1. monoclinic Ag₂SiSe₃ in P2₁/c, #14, keeping the Ag₂SiS₃ lattice: r²SCAN (remark: without LO-TO splitting) top optical phonon 492 cm⁻¹
2. tetragonal titanium platinum lead silicide (Ti₄Pt₄PbSi₃) in I4̄2m, #121: AM05 calculated band gap 0.85 eV
3. hexagonal Y-Cu-Al compound YCu₂Al₃ in P6/mmm, #191, under +4.5% shear between [0001] and [112̄0]: HSE calculated band gap 0.00 eV
4. tetragonal Ru₂YAsSi in I4mm, #107: AM05 density of states within about 0.2 eV of the Fermi level 0.351 states/eV per atom